Simulation summary

compound, space group, case, method, separation of the cadmium–tellurium neighbours most extended by the load when sheared to 17.5% strain [angstrom], separation of the cadmium–tellurium neighbours most extended by the load when sheared to 21% strain [angstrom], separation of the cadmium–tellurium neighbours most extended by the load when sheared to 24.5% strain [angstrom]
CdTe, F-43m, "sheared along [-1-12] on (111), cell otherwise free to relax", r2SCAN, 2.869, 2.887, 2.908